DFT results

crystal & symmetry & functional & remark & result \\
\hline
epsilon-GaTe & P-6m2 & r²SCAN+rVV10 & - & electrons per atom (filled shells, Ga 4s) 1.2; band centre from the valence band top (filled shells, Ga 4s) -7.11 eV; electrons per atom (filled shells, Ga 4p) 1.9; electrons per atom (filled shells, Te 5s) 1.7; band centre from the valence band top (filled shells, Te 5s) -11.59 eV; electrons per atom (filled shells, Te 5p) 4.2 \\
TlAgS & Pnma & r²SCAN & - & electron density of states mass 0.58 m_e; effective density of conduction states at 300 K 1.1e+19 per cm³; distance to the next conduction band 0.53 eV; hole mass 0.70 m_e; hole density of states mass 1.1 m_e; effective density of valence states at 300 K 2.7e+19 per cm³ \\
orthorhombic V$_{2}$FePd$_{6}$ & Fmmm, orthorhombic & r²SCAN & - & states at the Fermi level per eV per atom of its element (V 3d) 0.80; states at the Fermi level per eV per atom of its element (Fe 3d) 0.54; states at the Fermi level per eV per atom of its element (Pd 4d) 0.33 \\
tetragonal SrMgZn & P4/nmm, tetragonal & r²SCAN & - & plasma frequency 4.94 eV; rms Fermi velocity 6.54 ×10⁵ m/s; resistivity times mean free path 13.8 ×10⁻¹⁶ Ω m²; lowest plasma frequency 2.69 eV; highest plasma frequency 5.74 eV; resistivity times mean free path along best axis 10.2 ×10⁻¹⁶ Ω m² \\
monoclinic Ga$_{2}$CrMoO$_{6}$ & C2/c, monoclinic & HSE06 & - & calculated least direct gap 2.96 eV \\
orthorhombic Hf$_{4}$Zr$_{4}$In$_{3}$ & Immm, orthorhombic & r²SCAN & - & plasma frequency 2.79 eV; rms Fermi velocity 3.37 ×10⁵ m/s; resistivity times mean free path 24.2 ×10⁻¹⁶ Ω m²; lowest plasma frequency 1.30 eV; highest plasma frequency 4.13 eV; resistivity times mean free path along best axis 13.0 ×10⁻¹⁶ Ω m² \\
Ca2CuAu4Ge3 & P-4m2 & r²SCAN & - & absorption of a small sphere in water (400 to 700 nm) 20 μm²/μm³; absorption of a small sphere in water (700 to 1350 nm) 7.2 μm²/μm³ \\
tetragonal Y$_{2}$Re$_{3}$Si$_{5}$ & P4/mnc, tetragonal & r²SCAN & - & states at Fermi level with spin-orbit coupling 0.35 per eV per atom \\
HfNi2Sn2 & P4/nmm & r²SCAN & - & mean Bader basin volume (Hf) 17.0 Å³; mean Bader basin volume (Ni) 15.6 Å³; mean Bader basin volume (Sn) 20.9 Å³ \\
Zr3Mn3Ge2Si & P-62m & r²SCAN & metallic, and in good metals electrons carry most of the heat & bulk over shear modulus 1.48; longitudinal sound speed 5.91 km/s; transverse sound speed 3.53 km/s; mean sound speed 3.90 km/s; Debye temperature 454 K; minimum lattice thermal conductivity 1.1 W/(m K) \\
orthorhombic NaLaTi$_{2}$O$_{6}$ & Pmn2$_{1}$, orthorhombic & r²SCAN & - & energy of formation -3.31 eV/atom \\
tetragonal Ta$_{2}$Mo & I4/mmm, tetragonal & r²SCAN & - & states at the Fermi level 0.92 per eV per atom \\
rhombohedral ordered K$_{0.375}$Na$_{0.625}$Cl & R$\bar{3}$m, rhombohedral & HSE06 & - & calculated band gap 6.45 eV \\
monoclinic Ta$_{2}$RhSe$_{6}$ & C2/m, monoclinic & r²SCAN+rVV10 & - & elastic constant (C46) 15.0 GPa \\
monoclinic CaNi$_{2}$PaO$_{6}$ & P2$_{1}$, monoclinic & r²SCAN+U & - & volume 12.7 Å³/atom \\
monoclinic Mo$_{6}$Fe$_{3}$NiN$_{2}$ & P2$_{1}$, monoclinic & r²SCAN & - & site moments (Ni) 0.29 μB \\